Computed values

Calculations on Sb4AsTe7 [No. 164] with r2SCAN+rVV10 yield a CIE L* of 90, a CIE a* of -1, a b* coordinate in CIELAB colour space of -3 and a metric chroma C*_ab of 3.

With r2SCAN shifted to the HSE06 gap, we obtain for CoGdH3 [No. 63] a RI at 589 nm (along a) of 5.02, a RI at 589 nm (along b) of 3.49 and a refractive index for 589 nm light polarised parallel to the c-axis of 2.94.